rMS-RPBEl predicts that Ti3Al (space group Fmmm, orthorhombic) has a calculated band gap of 0.0 eV. Experimentally, Ti3Al (P63/mmc) has a band gap of 0 eV (metallic, no gap).

HSE06 predicts that Rb2Li4PSb (space group Pmm2, orthorhombic) has a calculated band gap of 1.2 eV.